Simulation summary

Zn2(BO3)(OH)·H2O [P1] by r²SCAN+rVV10 => volume 11 Å³ per atom
triclinic C18H22NiO14 [#2] by r²SCAN+rVV10 => volume 9 Å³ per atom
orthorhombic Dy2OsB6 [#55] by DFT (r2SCAN) => volume 11 Å³ per atom
tetragonal Ti4Co5Ga [#123] by DFT (r2SCAN) => volume 13 Å³ per atom
monoclinic Tl4AlF7 [#12] by r²SCAN+rVV10 => volume 18 Å³ per atom
trigonal Sc3RhCu2 [#164] by DFT (r2SCAN) => volume 17 Å³ per atom
orthorhombic CuMg30VO32 [#47] by r²SCAN+U => volume 9 Å³ per atom
Cs2RbMgF5 [Immm] by DFT (r2SCAN) => volume 20 Å³ per atom
CuPt-type PdAg by DFT (r2SCAN) => volume 16 Å³ per atom
monoclinic K2Hg3Si2S8 [#5] by r²SCAN+rVV10 => volume 25 Å³ per atom
CrCoNi [Imm2] by DFT (r2SCAN) => volume 11 Å³ per atom
Ce6US12 [R-3] by r²SCAN+rVV10 => volume 26 Å³ per atom
hexagonal Sr2Pd12Ge7 [#174] by DFT (r2SCAN) => volume 17 Å³ per atom
NaLa(SeO4)2 [P-1] by DFT (r2SCAN) => volume 15 Å³ per atom
trigonal Cs3KAu2H6 [#164] by r²SCAN+rVV10 => volume 24 Å³ per atom
orthorhombic Cs2PdH2 [#58] by r²SCAN+rVV10 => volume 31 Å³ per atom
tetragonal TiV2Cr [#123] by DFT (r2SCAN) => volume 14 Å³ per atom
Y6NiPd2 [P21/c] by DFT (r2SCAN) => volume 26 Å³ per atom
CaSc4Zn5 [P4/mmm] by DFT (r2SCAN) => volume 19 Å³ per atom
tetragonal SrHfRh2 [#123] by DFT (r2SCAN) => volume 20 Å³ per atom
orthorhombic NaPbBi [#36] by r²SCAN+rVV10 => volume 32 Å³ per atom
tetragonal Ca2PdCu3Ge4 [#115] by DFT (r2SCAN) => volume 18 Å³ per atom
monoclinic Li3Sc2PuTe6 [#12] by r²SCAN+rVV10 => volume 27 Å³ per atom
monoclinic C6H5FeO5S [#15] by r²SCAN+rVV10 => volume 12 Å³ per atom